First-principles data

We ran r²SCAN on manganese diffusing interstitially in molybdenum monophosphide (P6̄m2) and found that its net Bader charge of the Mn atom in the transition state is 0.48 e, its Mn magnetic moment at the saddle point is 2.27 Bohr magnetons, its saddle-point relaxation volume is 16.8 Å3, its minimum Mn-Mo distance at the transition state is 2.22 angstrom and its minimum Mn-P distance at the transition state is 2.45 angstrom. When Mn migration by the vacancy mechanism in NbSi2 (P6222) (on Nb's site, paired with a vacancy of Nb) is calculated with r²SCAN, the net Bader charge of the Mn atom in the transition state is 0.44 e, the Mn magnetic moment at the saddle point is 2.55 Bohr magnetons, the saddle-point relaxation volume is -2.5 Å3, the minimum Mn-Si distance at the transition state is 2.43 angstrom and the minimum Mn-Nb distance at the transition state is 3.14 angstrom.